Simulation summary

| compound | case | functional | remark | quadrupole coupling C_Q of ⁷¹Ga [MHz] | field-gradient asymmetry η |
|---|---|---|---|---|---|
| amorphous InGaZnO₄ generated with a cooling rate of 270 K/ps | Ga atom (neighbours O at 1.88, 1.88, 1.98 and 1.99 Å; H at 1.80 Å; nearest metal In at 2.99 Å; 1.8 Å from the defect) at an O vacancy holding one H (charge +1; as H on metal; the missing O was bonded to 1 In, 1 Ga and 1 Zn; nearest metals Ga at 2.0 Å, In at 2.1 Å, Zn at 2.7 Å, In at 3.1 Å and Ga at 3.4 Å) | HSE06 on r2SCAN geometries | such values missed their lab check; a learned potential made the glass; the sign means little, as η is near 1 | -4.8 | 0.86 |